When the Cd–Pt pair (neutral atoms, isolated) (lowest state found, a positive value means Pt is the positive end of the dipole) is calculated with scalar-relativistic r2SCAN, the dipole moment (1.5 Å apart) is 0.24 D, the dipole moment (1.6 Å apart) is -0.52 D, the dipole moment (1.8 Å apart) is -1.63 D, the dipole moment (2 Å apart) is -2.14 D, the dipole moment (2.2 Å apart) is -2.19 D and the dipole moment (2.4 Å apart) is -1.80 D.
When gaseous SiCl(CH3)2(N(CH3)2) is calculated with ωB97X-D3(BJ), the dipole moment is 2.15 D.
We ran scalar-relativistic r2SCAN on an isolated pair of neutral Cr and Sn atoms (lowest electronic state found, positive if the Sn end is positive) and found that its dipole moment (2.2 Å apart) is -2.74 D and its dipole moment (2.4 Å apart) is -2.53 D.
We ran PBE0-D3(BJ) on gaseous OsCp2 and found that its dipole moment is 0.00 D, its HOMO energy is -5.81 eV, its computed HOMO-LUMO gap is 5.66 eV, its zero-point energy is 445.9 kJ/mol, its standard entropy at 298 K is 366 J/(mol K) and its harmonic wavenumber of the strongest infrared band is 845 cm-1.
When gaseous TaCl4I is calculated with ωB97X-D3(BJ), the dipole moment is 0.58 D.
When gaseous ZnEt2(NMe3) is calculated with PBE0-D3(BJ), the dipole moment is 3.57 D, the HOMO energy is -5.94 eV, the computed HOMO-LUMO gap is 5.56 eV, the zero-point energy is 658.3 kJ/mol, the standard entropy at 298 K is 504 J/(mol K) and the harmonic wavenumber of the strongest infrared band is 2986 cm-1.
We ran scalar-relativistic r2SCAN on the Be–Pd pair (neutral atoms, isolated) (lowest state found, a positive value means Pd is the positive end of the dipole) and found that its dipole moment (1.5 Å apart) is 0.92 D and its dipole moment (1.6 Å apart) is 0.85 D.
We ran ωB97M-V without VV10//ωB97X-D3(BJ) on gaseous GaMe2Et (name: ethyldimethylgallium) and found that its dipole moment is 0.10 D.
We ran ωB97X-D3(BJ) on gaseous Nb(C2H5)Cl4 and found that its dipole moment is 2.01 D.
When gaseous SeCl4 (name: selenium tetrachloride) is calculated with ωB97M-V without VV10//ωB97X-D3(BJ), the dipole moment is 0.30 D.
We ran PBE0-D3(BJ) on gaseous Pb(NMe2)3 and found that its dipole moment is 1.96 D, its HOMO energy is -5.14 eV, its computed HOMO-LUMO gap is 2.38 eV, its zero-point energy is 633.6 kJ/mol, its standard entropy at 298 K is 533 J/(mol K) and its harmonic wavenumber of the strongest infrared band is 2911 cm-1.
We ran PBE0-D3(BJ) on gaseous BCl2(OiPr) and found that its dipole moment is 2.76 D, its HOMO energy is -8.82 eV, its computed HOMO-LUMO gap is 8.50 eV, its zero-point energy is 278.4 kJ/mol, its standard entropy at 298 K is 388 J/(mol K) and its harmonic wavenumber of the strongest infrared band is 1429 cm-1.
When gaseous nPr (name: propyl radical) is calculated with ωB97M-V without VV10//ωB97X-D3(BJ), the dipole moment is 0.35 D.
When the Cr–Se pair (neutral atoms, isolated) (lowest state found, a positive value means Se is the positive end of the dipole) is calculated with scalar-relativistic r2SCAN, the dipole moment (1.2 Å apart) is -0.06 D, the dipole moment (1.3 Å apart) is -0.22 D, the dipole moment (1.4 Å apart) is -0.82 D, the dipole moment (1.5 Å apart) is -1.88 D, the dipole moment (1.6 Å apart) is -2.38 D and the dipole moment (1.8 Å apart) is -3.33 D.
When gaseous AlBr3(NH3) is calculated with PBE0-D3(BJ), the dipole moment is 5.93 D, the HOMO energy is -7.89 eV, the computed HOMO-LUMO gap is 6.68 eV, the zero-point energy is 113.2 kJ/mol, the standard entropy at 298 K is 399 J/(mol K) and the harmonic wavenumber of the strongest infrared band is 1288 cm-1.
When gaseous Mo(C6H9N2O)2O2 (C6H9N2O has SMILES CC(C)([O-])n1cccn1) (from the crystal with space group Cc, 2 formula units per primitive cell) is calculated with rev-vdW-DF2, the dipole moment is 7.54 D, the mean Mo-O bond length is 1.844 Å and the mean Mo-N bond length is 2.365 Å.
When gaseous Ni(CH3N(CH2)CH2CH2N(CH3)CH3)Cl2 is calculated with ωB97X-D3(BJ) (remark: spin-contaminated), the dipole moment is 8.56 D.
When gaseous HfCl4(AsH3) is calculated with PBE0-D3(BJ), the dipole moment is 3.97 D, the HOMO energy is -8.47 eV, the computed HOMO-LUMO gap is 6.49 eV, the zero-point energy is 76.0 kJ/mol, the standard entropy at 298 K is 458 J/(mol K) and the harmonic wavenumber of the strongest infrared band is 375 cm-1.
When the He–Lu pair (neutral atoms, isolated) (lowest state found, a positive value means Lu is the positive end of the dipole) is calculated with scalar-relativistic r2SCAN, the dipole moment (0.8 Å apart) is 1.54 D, the dipole moment (0.9 Å apart) is 1.45 D, the dipole moment (1 Å apart) is 1.16 D, the dipole moment (1.1 Å apart) is 0.79 D, the dipole moment (1.2 Å apart) is 0.41 D and the dipole moment (1.3 Å apart) is 0.05 D.
We ran PBE0-D3(BJ) on gaseous In(OH) and found that its dipole moment is 1.95 D, its HOMO energy is -6.80 eV, its computed HOMO-LUMO gap is 5.38 eV, its zero-point energy is 29.4 kJ/mol, its standard entropy at 298 K is 256 J/(mol K) and its harmonic wavenumber of the strongest infrared band is 547 cm-1.
We ran ωB97M-V without VV10//ωB97X-D3(BJ) on gaseous Ru(C2H4)(CO)3 (name: tricarbonyl(ethylene)ruthenium) and found that its dipole moment is 2.57 D.
When gaseous CHF2I (name: difluoroiodomethane) is calculated with ωB97M-V without VV10//ωB97X-D3(BJ), the dipole moment is 1.32 D.
When gaseous Sn(dmamp) (name: (1-dimethylamino-2-methyl-2-propoxo)tin) is calculated with ωB97M-V without VV10//ωB97X-D3(BJ), the dipole moment is 4.57 D.
When gaseous Rh(OH)2 (name: dihydroxorhodium) is calculated with ωB97M-V without VV10//ωB97X-D3(BJ), the dipole moment is 1.90 D.